When WCrNi (Imma) (-2% biaxial strain in the (010) plane) is calculated with r2SCAN, the longest distance from Cr to its first shell of neighbours is 2.352 Å and the strain normal to the (010) plane is 2.199 %.
When AlGa₃Te₃Se (#8) (-0.5% (001) biaxial strain) is calculated with HSE06+D3, the calculated smallest direct gap is 1.611 eV, the energy relative to the unstrained cell is 0.478 meV/atom and the mean in-plane stress, positive in tension is -0.487 GPa.
When TaNbAsSb (#8) is calculated with PBEsol, the formation energy is -0.4 eV/atom.
We ran r2SCAN on ZrSc2Pt3Hg3 (Amm2) (on the lattice of ZrSc2Pt3Zn3) and found that its density of states within about 0.2 eV of the Fermi level is 0.653 states/eV per atom.
We ran PET-MAD-S 1.6 (machine-learned potential) on Cd₂Hg₆S₅Te₃ (#156) (remark: without LO-TO splitting) and found that its highest zone-center phonon frequency is 279 cm-1.
When Cr (Im-3m) is calculated with HSE06, the density of states within about 0.2 eV of the Fermi level is 0.394 states/eV per atom and the mean Fermi velocity is 8.108 10⁵ m/s.
When HfPt₃ (#221) (cell parameters taken from CrPt₃) is calculated with HSE06, the bulk modulus is 365 GPa.
When AlCo5Ni4 (P3m1) is calculated with r2SCAN, the calculated band gap is 0.0 eV.
We ran HSE06 on CS2 (P42/mnm) (at 2 GPa) and found that its calculated band gap is 3.1 eV.
We ran N12-SX on MgZnAl4O8 (F-43m) (at 8 GPa) and found that its calculated band gap is 7.1 eV.
We ran optB86b-vdW on TaSe2 (Fmm2) (+2% biaxial strain in the (010) plane) and found that its density of states within about 0.2 eV of the Fermi level is 0.864 states/eV per atom and its mean Fermi velocity is 2.531 10⁵ m/s.
We ran HSE06 on C₄H₇BrINS₂ (#9) and found that its calculated band gap is 3.6 eV.
When Ba₂LaRuO₆ (#148) (+2% [0001] uniaxial strain) is calculated with evGW@r²SCAN, the calculated band gap is 2.5 eV.
When Ti₂As (#62) is calculated with r²SCAN+rVV10, the density of states within about 0.4 eV of the Fermi level is 0.771 states/eV per atom.
We ran r2SCAN on HfIr5Sn4 (P4/mmm) (remark: doubtful) and found that its density of states within about 0.2 eV of the Fermi level is 0.568 states/eV per atom.
We ran PBEsol on CaPtN (#131) and found that its lowest optical phonon at the zone centre (negative if imaginary) is 63.08 cm⁻¹.